Computed values

At the PBEsol ΔSCF on r2SCAN geometries level, Mg on Hf's site next to Si on Hf's site in monoclinic HfO2 (P21/c) (charge -2, atom: O with 1 Si at 1.64 Å, 1 Hf at 2.06 Å and 1 Mg at 2.08 Å, 1.6 Å from the defect) (remark: such values missed their lab check) shows an O 1s XPS chemical shift vs. the equivalent site in the defect-free crystal of 0.15 eV and an O 1s binding energy minus its site-averaged value in the defect-free lattice of -0.09 eV.
At the HSE06 ΔSCF on r2SCAN geometries level, an O atom (neighbours Ga at 1.88 Å (which has 3 O), Zn at 2.08 Å (4 O), In at 2.18 Å (5 O), In at 2.48 Å (6 O); 2.57 Å from the defect) at an O vacancy holding one H (charge +1; as H on metal; the missing O was bonded to 2 Ga and 1 Zn; nearest metals Ga at 1.7 Å, Ga at 1.9 Å, Zn at 2.3 Å, Ga at 3.6 Å and In at 3.8 Å) in low-density a-InGaZnO₄ model with ρ = 4.75 g·cm⁻³ (remark: not checked against measurements; a learned potential made the glass; without the cell's charged background, about 0.2 eV higher per unit of positive charge) shows an O 1s binding energy relative to the average for oxygen in the defect-free film of 0.59 eV.
At the PBEsol ΔSCF on HSE06 geometries level, an O atom (bonded to 2 Si at 1.62 to 1.63 Å with an angle of 133°; 1.6 Å into the amorphous SiO2 from the SiO2/HfO2 interface nearest the channel's upper face) in a stack of HfO₂ on Si(001) with a nitrided SiO₂ interfacial layer (remark: atoms' shifts narrowly missed their lab check; one small model of the interface) shows an O 1s XPS chemical shift referenced to the mean line in the interior of the amorphous SiO₂ above the channel of 0.01 eV, an oxygen 1s chemical shift excluding final-state screening, referred to the average photoemission line inside the amorphous SiO₂ on the upper surface of the channel of -0.01 eV and a core-hole screening component of the oxygen 1s XPS shift from the mean peak position inside the amorphous SiO₂ covering the channel's top face of 0.02 eV.
According to r2SCAN ΔSCF, a random atom in In-Ga-O in the amorphous phase (In:Ga at. ratio 2:1) (without defects) (remark: not checked against measurements; a learned potential made the glass) has an average O 1s BE shift for the 3 sites with 2 In and 1 Ga nearest neighbors (vs. the O mean in the defect-free film) of -0.31 eV, an average O 1s BE shift for the 6 sites with 2 In and 2 Ga nearest neighbors (vs. the O mean in the defect-free film) of 0.61 eV and an O 1s XPS binding-energy shift from the element's average in the defect-free film (mean over the 3 sites 4-fold coordinated by In) of -0.35 eV.